Relaxed structures from a DFT study of an O vacancy near the interface of amorphous La2O3 on amorphous SiO2

They can include metastable forms and reference structures, such as a clean host or a free molecule. Learned potentials proposed many of the starting structures, and made any amorphous part.

A periodic cell (La36O123Si35, charge +1, net moment 1 μB), relaxed in r2SCAN:
194
Lattice="11 0 0 0 11 0 0 0 26.0342" pbc="T T T"
O 4.502 5.777 0.014
Si 1.302 3.887 0.096
La 4.861 10.441 0.055
O 5.713 8.084 0.278
O 0.872 8.19 0.358
La 1.284 0.847 0.475
O 7.352 10.85 0.57
O 9.912 0.455 0.81
La 8.645 2.977 0.756
O 0.047 3.288 0.93
O 2.673 3.366 0.864
La 10.258 6.437 0.882
O 2.975 10.424 1.085
La 2.737 7 1.387
O 5.985 3.248 1.59
O 8.697 5.003 2.144
O 5.345 10.539 2.443
La 7.204 8.99 2.453
O 0.765 6.053 2.62
O 9.513 8.402 2.681
O 8.543 2.029 2.841
La 6.409 5.299 2.84
O 1.205 0.866 2.919
O 4.066 5.774 2.937
La 9.985 0.028 3.276
La 2.778 3.815 3.326
O 2.561 8.252 3.387
La 6.294 1.519 3.465
La 3.099 10.579 3.455
O 6.375 7.493 4.021
O 3.908 2.061 4.145
La 9.727 3.937 4.093
La 0.205 7.588 4.24
O 7.855 10.313 4.365
O 6.882 3.95 4.572
O 1.036 3.622 4.832
O 10.082 1.709 5.03
La 3.986 7.241 4.985
O 0.357 9.926 5.054
O 3.639 4.956 5.6
O 9.991 5.733 5.599
La 1.197 1.477 5.696
O 6.164 1.33 5.834
O 3.274 10.161 5.876
La 7.468 8.465 6.036
O 1.797 7.36 6.192
La 5.335 3.497 6.283
La 8.379 1.047 6.429
La 1.51 5.04 6.767
O 5.357 8.041 6.893
La 1.429 9.484 7.049
O 1.527 2.687 7.632
O 7.438 10.25 7.589
La 4.964 10.57 7.56
O 8.669 3.054 7.693
O 10.553 0.352 7.762
La 8.871 5.56 7.78
O 8.964 7.89 7.758
O 6.345 4.952 8.05
O 5.146 2.016 8.375
O 10.956 5.039 8.596
O 2.781 10.83 8.591
O 2.95 5.277 8.767
La 4.846 6.631 8.947
La 10.552 2.583 9.1
La 9.356 9.818 9.062
La 3.097 2.323 9.366
La 7.004 3.045 9.426
O 4.942 9.103 9.714
O 8.731 1.308 10.092
O 8.601 4.634 10.248
O 0.329 8.859 10.332
La 1.311 5.725 10.389
La 2.643 9.7 10.64
O 1.262 3.391 10.678
O 3.169 7.179 11.008
O 6.176 6.488 11.093
O 2.763 0.976 11.259
O 8.525 9.69 11.315
O 4.258 3.729 11.49
La 6.345 8.803 11.484
O 6.831 2.799 11.887
La 8.321 0.873 12.219
La 7.974 5.348 12.2
O 5.869 10.973 12.399
Si 5.426 3.308 12.537
La 10.355 8.701 12.514
O 10.684 6.268 12.556
La 2.038 2.519 12.653
O 10.778 1.68 12.798
La 4.201 6.181 12.761
O 1.624 9.538 12.917
O 1.938 5.037 13.12
O 8.177 7.611 13.299
O 5.864 4.625 13.367
O 4.71 2.151 13.483
Si 5.104 0.571 13.674
Si 0.572 5.629 13.75
O 5.652 7.856 13.749
O 9.753 10.615 13.938
O 3.707 10.837 14.059
Si 10.688 0.886 14.212
Si 2.225 10.189 14.246
O 10.676 4.445 14.453
Si 7.091 7.807 14.497
O 1.229 0.45 14.7
O 6.219 0.552 14.868
O 0.944 6.801 14.872
O 9.965 2.004 15.214
O 2.397 8.972 15.326
O 7.352 9.187 15.322
O 8.186 4.117 15.379
O 3.508 6.418 15.401
Si 9.774 3.599 15.537
O 7.29 6.597 15.584
Si 2.192 7.419 15.713
Si 6.751 10.517 15.993
O 5.589 4.744 16.195
Si 7.187 5.131 16.241
Si 4.188 5.439 16.581
O 7.9 0.24 16.871
O 3.046 4.332 16.922
O 5.458 10.18 16.905
O 2.058 7.394 17.328
O 0.963 2.861 17.765
O 7.68 5.117 17.805
O 4.424 6.416 17.849
O 7.612 2.579 18.133
Si 8.315 1.117 18.151
O 9.922 1.314 18.227
Si 2.365 3.555 18.177
Si 3.29 7.451 18.405
Si 5.177 9.884 18.461
O 3.415 2.421 18.635
O 3.902 8.917 18.562
Si 10.766 2.561 18.833
Si 8.145 3.948 18.84
O 9.764 3.835 18.97
O 6.536 9.205 19.065
O 4.82 0.257 19.244
O 1.921 4.568 19.368
O 7.836 0.428 19.522
Si 3.753 1.332 19.786
O 2.797 6.96 19.835
Si 7.575 9.943 20.074
O 2.414 0.556 20.263
O 0.392 2.219 20.291
O 7.563 4.097 20.347
O 9.024 9.24 20.274
Si 2.457 5.55 20.536
O 4.378 2.18 21.02
Si 1.107 1.014 21.122
O 3.79 4.83 21.088
O 0.303 8.229 21.235
O 0.029 10.825 21.207
Si 10.234 9.433 21.361
O 6.745 10.069 21.442
O 1.438 5.939 21.743
Si 4.362 3.553 21.874
Si 7.417 3.851 21.944
O 5.847 3.908 22.35
Si 1.299 7.485 22.277
O 2.829 8.085 22.278
O 7.967 2.395 22.449
O 1.653 1.519 22.558
O 8.125 5.033 22.775
O 9.508 9.414 22.795
Si 6.247 10.093 22.941
O 3.481 3.343 23.222
O 4.696 9.698 23.185
Si 3.829 8.351 23.501
O 6.333 0.58 23.568
Si 2.444 2.193 23.804
O 4.883 7.184 23.84
O 0.776 7.753 23.781
O 7.126 9.054 23.808
Si 7.519 1.678 23.851
Si 8.708 8.71 23.984
O 8.935 7.133 24.068
Si 8.271 5.654 24.265
O 8.753 0.864 24.548
O 1.328 2.972 24.713
O 3.359 1.342 24.831
O 0.937 10.328 24.752
O 6.954 2.733 24.905
O 2.993 8.621 24.878
O 6.822 5.9 24.999
Si 1.288 8.808 24.973
O 9.192 4.861 25.279
Si 5.503 6.812 25.324
O 9.148 9.321 25.414
La 4.827 3.499 25.714
O 1.302 5.466 25.944
Si 8.786 10.855 25.872

A periodic cell (La36O123Si35, charge +2), relaxed in r2SCAN:
194
Lattice="11 0 0 0 11 0 0 0 26.0342" pbc="T T T"
La 4.895 10.448 0.021
Si 1.381 3.866 0.054
O 4.588 5.779 0.069
O 5.774 8.089 0.271
O 0.89 8.162 0.33
La 1.324 0.823 0.451
O 7.391 10.854 0.546
La 8.68 2.965 0.73
O 9.943 0.477 0.789
O 2.728 3.318 0.845
La 10.346 6.348 0.817
O 0.096 3.32 0.88
O 3.004 10.376 1.075
La 2.792 7.069 1.363
O 6.054 3.257 1.562
O 8.745 4.996 2.131
La 7.234 9.015 2.438
O 5.379 10.59 2.426
O 0.855 6.076 2.583
O 9.53 8.479 2.712
O 8.558 2.033 2.845
La 6.429 5.325 2.788
O 1.246 0.861 2.925
O 4.087 5.796 2.945
La 10.006 0.029 3.262
La 2.74 3.89 3.272
La 6.309 1.568 3.439
O 2.593 8.293 3.395
La 3.152 10.592 3.43
O 6.386 7.516 4.015
La 9.688 3.931 4.116
O 3.897 2.179 4.186
La 0.207 7.599 4.205
O 7.857 10.335 4.391
O 6.854 3.966 4.537
O 1.018 3.684 4.804
O 10.12 1.713 5.034
La 3.98 7.223 4.972
O 0.293 9.914 5.059
La 1.283 1.532 5.602
O 3.588 5.004 5.639
O 9.986 5.751 5.619
O 6.147 1.333 5.842
O 3.155 10.395 5.905
La 7.423 8.49 6.028
La 5.259 3.473 6.219
O 1.774 7.407 6.199
La 8.38 1 6.372
La 1.453 5.083 6.77
O 5.289 8.111 6.872
La 1.354 9.538 7.034
O 1.5 2.689 7.617
O 7.381 10.28 7.627
La 4.908 10.602 7.563
O 8.624 3.029 7.662
O 10.472 0.307 7.832
La 8.818 5.57 7.758
O 8.868 7.888 7.797
O 6.273 4.961 8.026
O 5.028 2.025 8.387
O 10.9 5.031 8.611
O 2.72 10.846 8.684
O 2.852 5.317 8.83
La 4.771 6.638 8.907
La 10.495 2.566 9.037
La 9.258 9.809 9.099
La 6.947 3.042 9.341
La 2.988 2.256 9.381
O 4.854 9.078 9.727
O 8.724 1.356 10.185
O 8.503 4.665 10.185
La 1.218 5.7 10.426
O 0.217 8.806 10.453
La 2.561 9.672 10.682
O 1.127 3.341 10.779
O 6.055 6.486 11.066
O 3.042 7.21 11.095
O 2.621 0.971 11.361
O 8.433 9.732 11.366
La 6.256 8.789 11.48
O 4.063 3.725 11.633
O 6.672 2.803 11.791
La 7.873 5.369 12.12
La 8.116 0.88 12.231
O 5.723 10.96 12.407
Si 5.339 3.318 12.558
La 10.283 8.696 12.556
La 2.066 2.575 12.71
O 10.569 6.206 12.708
La 4.113 6.193 12.791
O 1.525 9.603 12.979
O 1.871 5.038 13.211
O 8.105 7.636 13.183
O 5.833 4.638 13.343
O 10.074 2.4 13.536
O 4.71 2.164 13.564
Si 5.046 0.567 13.728
O 5.616 7.835 13.773
Si 0.543 5.668 13.881
O 9.698 10.83 13.925
O 3.612 10.926 14.143
Si 2.133 10.272 14.287
Si 7.087 7.766 14.446
O 1.127 0.619 14.635
Si 10.52 1.024 14.557
O 10.779 4.561 14.85
O 6.236 0.478 14.852
Si 9.72 3.356 14.93
O 0.953 6.922 14.88
O 8.221 3.967 15.198
O 7.4 9.117 15.304
O 3.501 6.481 15.412
O 7.408 6.484 15.421
O 2.308 9.088 15.405
O 10.08 2.014 15.82
Si 2.195 7.502 15.755
Si 6.798 10.45 15.987
O 5.616 4.759 16.116
Si 7.24 5.036 16.104
Si 4.21 5.446 16.549
O 7.976 0.167 16.841
O 3.088 4.314 16.874
O 5.51 10.111 16.894
O 2.083 7.418 17.363
O 7.78 5.004 17.641
O 1.059 2.746 17.753
O 4.457 6.396 17.832
Si 8.379 1.037 18.15
O 7.691 2.501 18.075
Si 2.422 3.527 18.144
O 9.982 1.179 18.348
Si 3.333 7.427 18.422
Si 5.226 9.841 18.458
O 3.517 2.444 18.629
O 3.943 8.891 18.575
Si 8.239 3.882 18.742
Si 10.846 2.476 18.812
O 9.858 3.771 18.804
O 6.577 9.138 19.052
O 4.871 0.232 19.203
O 1.938 4.565 19.299
O 7.807 0.374 19.495
Si 3.815 1.313 19.755
O 2.86 6.918 19.848
Si 7.606 9.887 20.064
O 2.457 0.552 20.204
O 0.451 2.225 20.3
O 7.701 4.078 20.262
O 9.076 9.23 20.255
Si 2.468 5.501 20.511
O 4.449 2.114 21.014
Si 1.17 1 21.102
O 3.771 4.739 21.064
O 0.356 8.221 21.21
O 0.088 10.815 21.199
Si 10.286 9.424 21.343
O 6.767 9.993 21.426
O 1.455 5.912 21.717
Si 4.429 3.502 21.839
Si 7.498 3.852 21.866
O 5.92 3.925 22.225
Si 1.339 7.461 22.252
O 2.875 8.05 22.273
O 8.022 2.398 22.407
O 1.751 1.484 22.533
O 8.177 5.039 22.721
O 9.551 9.395 22.774
Si 6.289 10.065 22.93
O 3.611 3.277 23.229
O 4.739 9.674 23.204
O 6.388 0.568 23.516
Si 3.866 8.324 23.5
Si 7.564 1.678 23.805
Si 2.534 2.147 23.786
O 0.808 7.733 23.755
O 7.173 9.039 23.808
O 4.913 7.155 23.854
Si 8.757 8.701 23.973
O 8.984 7.121 24.073
Si 8.313 5.639 24.223
O 8.793 0.874 24.524
O 1.415 2.946 24.678
O 0.972 10.311 24.739
O 3.416 1.286 24.834
O 6.984 2.729 24.86
O 3.018 8.597 24.872
Si 1.314 8.787 24.947
O 6.868 5.881 24.971
O 9.23 4.824 25.229
Si 5.565 6.807 25.328
O 9.2 9.33 25.394
La 4.882 3.508 25.688
Si 8.826 10.861 25.845
O 1.413 5.447 25.907

A periodic cell (La36O123Si35), relaxed in r2SCAN:
194
Lattice="11 0 0 0 11 0 0 0 26.0342" pbc="T T T"
O 4.486 5.778 0.005
Si 1.295 3.884 0.108
La 4.835 10.437 0.07
O 5.708 8.08 0.275
O 0.871 8.176 0.364
La 1.26 0.844 0.486
O 7.327 10.863 0.569
O 9.888 0.452 0.822
La 8.622 2.981 0.764
O 0.033 3.28 0.925
O 2.662 3.373 0.889
La 10.246 6.434 0.896
O 2.951 10.427 1.102
La 2.726 6.971 1.41
O 6.007 3.249 1.591
O 8.68 5.011 2.153
La 7.189 8.982 2.448
O 5.327 10.518 2.448
O 0.739 6.037 2.64
O 9.507 8.405 2.706
O 8.545 2.036 2.839
O 1.172 0.862 2.918
La 6.4 5.283 2.874
O 4.052 5.746 2.945
La 9.963 0.038 3.3
La 2.759 3.776 3.369
O 2.547 8.236 3.397
La 6.292 1.487 3.483
La 3.066 10.59 3.478
O 6.365 7.487 4.015
O 3.928 2.013 4.072
La 9.708 3.941 4.111
La 0.198 7.585 4.26
O 7.816 10.331 4.338
O 6.935 3.952 4.609
O 1.018 3.588 4.886
La 3.986 7.253 5.003
O 10.02 1.712 5.059
O 0.359 9.923 5.089
O 3.655 4.929 5.605
O 9.973 5.745 5.609
O 6.134 1.341 5.844
La 1.095 1.45 5.823
O 3.304 10.071 5.875
La 7.477 8.49 6.031
O 1.805 7.338 6.205
La 5.381 3.535 6.333
La 8.342 1.12 6.503
La 1.527 5.02 6.797
O 5.381 8.036 6.89
La 1.452 9.447 7.077
O 7.441 10.264 7.578
La 4.971 10.579 7.566
O 10.546 0.42 7.74
O 1.491 2.709 7.696
O 8.66 3.114 7.743
O 8.994 7.926 7.736
La 8.889 5.596 7.8
O 6.381 4.99 8.074
O 5.184 2.056 8.387
O 10.961 5.083 8.617
O 2.788 10.852 8.555
O 2.99 5.239 8.764
La 4.861 6.649 8.983
La 9.378 9.857 9.053
La 10.526 2.641 9.203
La 3.123 2.388 9.388
La 6.996 3.115 9.517
O 4.961 9.123 9.698
O 8.687 1.32 10.09
O 0.377 8.925 10.24
O 8.667 4.581 10.385
La 1.338 5.764 10.406
La 2.673 9.742 10.631
O 1.273 3.425 10.689
O 3.198 7.193 10.968
O 6.181 6.481 11.105
O 2.782 1.012 11.245
O 8.541 9.687 11.287
O 4.31 3.705 11.435
La 6.38 8.778 11.484
O 6.849 2.79 11.959
La 8.319 0.869 12.247
La 8.072 5.27 12.383
O 5.861 10.956 12.399
Si 5.418 3.299 12.549
O 10.774 6.372 12.454
La 10.373 8.733 12.48
O 10.834 1.505 12.65
La 1.997 2.524 12.665
La 4.224 6.201 12.759
O 1.65 9.519 12.883
O 1.955 5.052 13.067
O 8.195 7.592 13.318
O 5.82 4.625 13.377
O 4.678 2.139 13.472
Si 5.09 0.56 13.669
Si 0.554 5.619 13.673
O 5.663 7.884 13.732
O 9.749 10.567 13.923
O 10.54 4.44 14.145
O 3.704 10.81 14.065
Si 10.676 0.864 14.151
Si 2.217 10.166 14.231
Si 7.093 7.818 14.505
O 1.219 0.424 14.67
O 6.2 0.563 14.867
O 0.926 6.738 14.859
O 9.921 2.03 15.004
O 8.152 4.175 15.231
O 2.365 8.931 15.296
O 7.356 9.211 15.303
O 3.501 6.394 15.392
Si 9.855 3.668 15.586
O 7.232 6.63 15.608
Si 2.167 7.375 15.695
Si 6.756 10.534 15.986
O 5.591 4.729 16.184
Si 7.205 5.111 16.183
Si 4.195 5.417 16.57
O 7.911 0.251 16.855
O 3.054 4.31 16.923
O 5.475 10.187 16.916
O 2.048 7.376 17.315
O 1.034 2.762 17.829
O 7.694 5.099 17.76
O 4.418 6.402 17.839
Si 8.328 1.122 18.14
O 7.617 2.573 18.147
O 9.932 1.296 18.241
Si 2.396 3.535 18.19
Si 3.285 7.436 18.385
O 3.9 8.904 18.539
Si 5.179 9.87 18.463
O 3.495 2.452 18.671
Si 10.775 2.552 18.834
Si 8.172 3.954 18.809
O 9.779 3.821 19.025
O 6.529 9.182 19.08
O 4.82 0.232 19.266
O 1.928 4.564 19.362
O 7.83 0.412 19.499
Si 3.776 1.332 19.804
O 2.805 6.955 19.829
Si 7.574 9.939 20.069
O 2.418 0.578 20.262
O 0.366 2.211 20.322
O 7.568 4.121 20.324
O 9.024 9.241 20.286
Si 2.461 5.544 20.528
Si 1.11 1.02 21.129
O 4.399 2.153 21.061
O 3.782 4.811 21.093
O 0.29 8.214 21.243
O 0.055 10.808 21.229
Si 10.235 9.431 21.37
O 6.751 10.082 21.442
O 1.45 5.937 21.743
Si 4.375 3.546 21.883
Si 7.427 3.867 21.916
O 5.859 3.928 22.337
Si 1.298 7.48 22.278
O 2.822 8.098 22.276
O 7.966 2.409 22.442
O 1.667 1.516 22.57
O 8.135 5.04 22.768
O 9.509 9.417 22.807
Si 6.242 10.107 22.936
O 3.504 3.337 23.242
O 4.69 9.71 23.177
Si 3.824 8.364 23.497
O 6.327 0.594 23.561
Si 7.511 1.695 23.843
Si 2.455 2.191 23.815
O 4.874 7.194 23.835
O 0.782 7.742 23.786
O 7.117 9.065 23.806
Si 8.697 8.718 23.989
O 8.922 7.14 24.076
Si 8.262 5.657 24.261
O 8.739 0.878 24.554
O 1.34 2.976 24.721
O 0.919 10.317 24.765
O 3.359 1.337 24.851
O 6.942 2.748 24.898
O 2.99 8.634 24.878
O 6.807 5.899 24.985
Si 1.284 8.8 24.98
O 9.179 4.869 25.285
Si 5.492 6.812 25.317
O 9.125 9.329 25.422
La 4.821 3.496 25.738
Si 8.764 10.865 25.877
O 1.287 5.463 25.956

A periodic cell (La36O123Si35, charge +2), relaxed in HSE06:
194
Lattice="11 0 0 0 11 0 0 0 26.0342" pbc="T T T"
La 4.915 10.451 0.045
Si 1.423 3.833 0.064
O 4.606 5.784 0.078
O 0.901 8.101 0.305
O 5.73 8.114 0.277
La 1.343 0.786 0.456
O 7.405 10.841 0.557
O 9.946 0.507 0.806
La 8.677 2.974 0.757
La 10.444 6.222 0.78
O 2.735 3.257 0.882
O 0.091 3.389 0.869
O 3.02 10.334 1.082
La 2.834 7.128 1.363
O 6.051 3.304 1.58
O 8.791 4.989 2.147
O 5.381 10.67 2.441
La 7.253 9.09 2.504
O 0.932 6.101 2.57
La 6.45 5.383 2.777
O 9.536 8.597 2.8
O 1.249 0.818 2.879
O 8.534 2.059 2.876
O 4.119 5.853 2.946
La 10.03 0.057 3.283
La 2.754 3.992 3.281
O 2.623 8.319 3.396
La 3.161 10.597 3.424
La 6.308 1.649 3.453
O 6.398 7.558 4.02
La 9.706 3.946 4.146
La 0.232 7.639 4.168
O 3.721 2.206 4.301
O 7.855 10.355 4.442
O 6.726 4.033 4.508
O 1.016 3.753 4.766
O 10.167 1.742 5.043
La 3.983 7.246 4.979
O 0.342 9.938 5.025
La 1.384 1.614 5.518
O 3.556 5.052 5.621
O 9.972 5.748 5.636
O 6.218 1.456 5.799
O 3.204 10.386 5.909
La 7.421 8.494 6.049
La 5.216 3.506 6.231
O 1.737 7.436 6.157
La 8.402 0.997 6.356
La 1.435 5.135 6.764
O 5.291 8.108 6.89
La 1.364 9.576 6.989
O 1.535 2.682 7.582
O 7.374 10.293 7.606
La 4.907 10.553 7.6
O 8.649 3.023 7.664
La 8.822 5.561 7.781
O 8.816 7.87 7.821
O 10.459 0.27 7.863
O 6.249 4.936 8.02
O 5.023 1.985 8.392
O 10.9 5.016 8.614
O 2.725 10.8 8.686
O 2.822 5.476 8.781
La 4.791 6.655 8.917
La 10.518 2.535 8.988
La 9.239 9.794 9.1
La 6.956 3.02 9.311
La 2.977 2.143 9.354
O 4.855 9.068 9.74
O 8.742 1.373 10.18
O 8.438 4.696 10.166
La 1.239 5.668 10.417
O 0.188 8.829 10.462
O 1.159 3.313 10.732
La 2.516 9.626 10.691
O 6.027 6.509 11.082
O 3.02 7.208 11.152
O 2.6 0.924 11.341
O 8.4 9.731 11.353
La 6.238 8.797 11.513
O 4.042 3.71 11.628
O 6.643 2.773 11.747
La 7.827 5.386 12.092
La 8.117 0.886 12.202
O 5.746 10.954 12.443
Si 5.327 3.297 12.531
La 10.262 8.7 12.548
La 2.076 2.561 12.665
O 10.588 6.232 12.697
La 4.107 6.177 12.806
O 1.502 9.594 12.977
O 1.862 5.016 13.205
O 8.1 7.633 13.191
O 5.835 4.613 13.307
O 4.697 2.152 13.547
O 10.052 2.406 13.527
Si 5.038 0.562 13.744
O 5.619 7.805 13.783
Si 0.544 5.668 13.87
O 9.693 10.845 13.892
O 3.597 10.915 14.126
Si 2.117 10.267 14.276
Si 10.512 1.032 14.534
Si 7.088 7.761 14.459
O 1.116 0.621 14.61
O 10.76 4.569 14.826
O 6.193 0.482 14.895
Si 9.713 3.361 14.922
O 0.961 6.903 14.887
O 8.22 3.971 15.216
O 7.382 9.126 15.301
O 3.497 6.475 15.419
O 7.423 6.491 15.444
O 2.295 9.083 15.392
O 10.085 2.017 15.801
Si 2.192 7.499 15.756
Si 6.783 10.449 16.006
O 5.624 4.777 16.119
Si 7.249 5.042 16.121
Si 4.214 5.449 16.557
O 7.962 0.175 16.847
O 3.105 4.309 16.892
O 5.515 10.089 16.925
O 2.089 7.432 17.363
O 7.782 4.994 17.659
O 1.059 2.749 17.762
O 4.458 6.405 17.832
O 7.69 2.496 18.117
Si 2.432 3.512 18.149
Si 8.379 1.033 18.159
O 9.982 1.185 18.341
Si 3.333 7.428 18.426
Si 5.231 9.827 18.488
O 3.515 2.414 18.616
O 3.945 8.885 18.605
Si 10.848 2.473 18.82
O 9.861 3.766 18.824
Si 8.244 3.88 18.765
O 6.578 9.119 19.078
O 4.878 0.219 19.226
O 1.96 4.538 19.316
O 7.825 0.347 19.497
Si 3.819 1.304 19.759
O 2.857 6.901 19.842
Si 7.621 9.867 20.073
O 2.465 0.548 20.217
O 0.453 2.208 20.304
O 7.715 4.091 20.285
O 9.091 9.211 20.256
Si 2.474 5.49 20.516
O 4.446 2.125 21.005
Si 1.176 0.99 21.11
O 3.771 4.743 21.093
O 0.381 8.222 21.198
O 0.097 10.805 21.204
Si 10.302 9.412 21.34
O 6.793 9.979 21.438
O 1.459 5.91 21.712
Si 4.432 3.498 21.847
Si 7.499 3.876 21.885
O 5.92 3.924 22.227
Si 1.361 7.46 22.237
O 2.896 8.044 22.265
O 1.759 1.469 22.544
O 8.029 2.436 22.452
O 8.153 5.082 22.732
O 9.57 9.377 22.77
Si 6.315 10.057 22.939
O 3.626 3.25 23.239
O 4.765 9.665 23.21
O 6.417 0.56 23.515
Si 3.881 8.321 23.496
O 0.826 7.726 23.736
Si 7.56 1.692 23.831
Si 2.555 2.117 23.795
O 7.199 9.034 23.815
O 4.921 7.151 23.858
Si 8.784 8.708 23.985
O 9.018 7.13 24.11
Si 8.313 5.665 24.237
O 8.796 0.909 24.555
O 1.441 2.906 24.7
O 3.435 1.26 24.843
O 0.98 10.283 24.768
O 6.952 2.712 24.899
O 3.025 8.588 24.858
Si 1.325 8.759 24.94
O 6.887 5.931 25
O 9.21 4.808 25.222
Si 5.564 6.826 25.337
O 9.227 9.365 25.387
La 4.875 3.518 25.721
O 1.51 5.407 25.899
Si 8.837 10.879 25.859

A periodic cell (La36O123Si35, charge +1, net moment 1 μB), relaxed in HSE06:
194
Lattice="11 0 0 0 11 0 0 0 26.0342" pbc="T T T"
Si 1.311 3.879 0.097
La 4.89 10.431 0.068
O 5.683 8.09 0.285
O 0.916 8.176 0.344
La 1.298 0.85 0.476
O 7.375 10.808 0.585
O 9.928 0.441 0.832
La 8.675 2.991 0.776
O 0.063 3.244 0.908
O 2.679 3.365 0.874
La 10.278 6.461 0.908
O 3.008 10.466 1.082
La 2.749 6.994 1.391
O 5.996 3.277 1.601
O 8.743 4.978 2.182
La 7.218 9.003 2.496
O 5.371 10.567 2.451
O 0.814 6.106 2.611
O 9.509 8.358 2.65
La 6.443 5.31 2.839
O 1.211 0.82 2.935
O 8.542 2.028 2.855
O 4.093 5.766 2.936
La 9.996 0.032 3.283
La 2.794 3.839 3.326
La 6.287 1.562 3.448
O 2.632 8.264 3.389
La 3.135 10.577 3.432
O 6.377 7.488 4.031
O 3.918 2.089 4.116
La 9.703 3.919 4.14
La 0.198 7.584 4.244
O 7.882 10.265 4.396
O 6.867 3.989 4.57
O 1.03 3.637 4.804
O 10.097 1.691 5.035
La 3.984 7.186 4.963
O 0.299 9.878 5.052
La 1.242 1.499 5.633
O 3.615 4.935 5.589
O 10.004 5.726 5.621
O 6.209 1.376 5.799
O 3.173 10.373 5.887
La 7.425 8.458 6.061
O 1.782 7.375 6.157
La 5.333 3.499 6.274
La 8.384 1.008 6.413
La 1.489 5.054 6.76
O 5.284 8.097 6.871
La 1.407 9.507 7.016
O 1.538 2.663 7.601
O 7.402 10.249 7.582
La 4.934 10.554 7.567
O 8.668 3.028 7.678
O 10.539 0.295 7.789
La 8.864 5.542 7.797
O 8.873 7.857 7.791
O 6.317 4.942 8.027
O 5.122 1.994 8.361
O 10.945 5.005 8.593
O 2.781 10.781 8.628
O 2.901 5.423 8.721
La 10.557 2.544 9.045
La 4.83 6.654 8.957
La 9.32 9.791 9.066
La 3.068 2.194 9.347
La 7.001 3.025 9.387
O 4.93 9.076 9.73
O 8.734 1.315 10.076
O 8.522 4.663 10.215
O 0.279 8.868 10.344
La 1.317 5.678 10.381
O 1.276 3.346 10.626
La 2.595 9.647 10.653
O 3.14 7.16 11.046
O 6.129 6.503 11.102
O 2.729 0.921 11.253
O 8.484 9.687 11.302
O 4.211 3.701 11.479
La 6.316 8.806 11.511
O 6.788 2.768 11.83
La 8.312 0.874 12.184
La 7.907 5.359 12.163
O 5.881 10.96 12.439
Si 5.395 3.279 12.499
O 10.687 6.282 12.55
La 10.323 8.698 12.505
La 2.024 2.502 12.613
O 10.77 1.7 12.783
La 4.182 6.159 12.771
O 1.585 9.524 12.918
O 1.914 5.011 13.113
O 5.85 4.594 13.319
O 8.159 7.602 13.295
O 4.688 2.134 13.464
Si 5.081 0.56 13.688
Si 0.56 5.628 13.743
O 5.645 7.818 13.759
O 9.735 10.636 13.894
O 3.678 10.821 14.038
Si 10.671 0.9 14.187
Si 2.194 10.184 14.236
O 10.652 4.463 14.452
Si 7.085 7.801 14.503
O 1.204 0.45 14.681
O 6.153 0.554 14.914
O 0.944 6.789 14.871
O 9.948 2.014 15.19
O 2.372 8.971 15.318
O 7.33 9.199 15.302
O 8.181 4.129 15.401
O 3.495 6.418 15.406
Si 9.764 3.604 15.531
O 7.311 6.613 15.609
Si 2.18 7.42 15.713
Si 6.736 10.515 16.005
O 5.595 4.778 16.197
Si 7.195 5.147 16.263
Si 4.189 5.456 16.589
O 7.896 0.257 16.853
O 3.064 4.341 16.946
O 5.479 10.15 16.948
O 2.055 7.411 17.327
O 0.974 2.872 17.77
O 7.679 5.115 17.828
O 4.423 6.444 17.845
Si 8.323 1.119 18.138
O 9.928 1.325 18.205
O 7.62 2.578 18.16
Si 2.383 3.546 18.186
Si 3.283 7.463 18.406
Si 5.184 9.872 18.5
O 3.424 2.393 18.61
O 3.896 8.922 18.593
Si 10.774 2.561 18.827
Si 8.158 3.947 18.858
O 9.776 3.836 18.968
O 6.531 9.184 19.117
O 4.833 0.251 19.27
O 1.957 4.532 19.401
O 7.858 0.403 19.494
Si 3.765 1.335 19.785
O 2.782 6.949 19.823
Si 7.6 9.935 20.08
O 2.429 0.569 20.275
O 0.387 2.204 20.285
O 9.048 9.233 20.27
O 7.603 4.098 20.372
Si 2.474 5.547 20.546
O 4.385 2.212 20.997
Si 1.117 1.018 21.126
O 3.819 4.862 21.106
O 0.327 8.229 21.228
O 0.054 10.819 21.211
Si 10.257 9.429 21.355
O 6.803 10.108 21.459
O 1.458 5.943 21.75
Si 4.381 3.569 21.87
Si 7.44 3.856 21.967
O 5.867 3.906 22.348
Si 1.326 7.493 22.27
O 2.855 8.091 22.263
O 7.983 2.406 22.489
O 1.66 1.532 22.56
O 8.136 5.035 22.807
O 9.528 9.41 22.784
Si 6.279 10.104 22.946
O 3.502 3.345 23.214
O 4.728 9.704 23.159
Si 3.853 8.367 23.483
O 6.354 0.581 23.595
Si 2.463 2.203 23.801
O 4.897 7.198 23.835
O 0.811 7.773 23.77
O 7.152 9.062 23.809
Si 7.529 1.686 23.885
Si 8.733 8.718 23.978
O 8.955 7.142 24.066
Si 8.28 5.677 24.287
O 8.763 0.883 24.587
O 1.353 2.987 24.707
O 3.374 1.362 24.833
O 0.957 10.334 24.777
O 6.955 2.73 24.944
O 3.02 8.653 24.856
O 6.834 5.94 25.013
Si 1.32 8.817 24.968
O 9.183 4.895 25.322
Si 5.499 6.825 25.322
O 9.182 9.331 25.399
La 4.828 3.501 25.736
Si 8.805 10.848 25.889
O 1.295 5.456 25.974
O 4.5 5.776 26.027
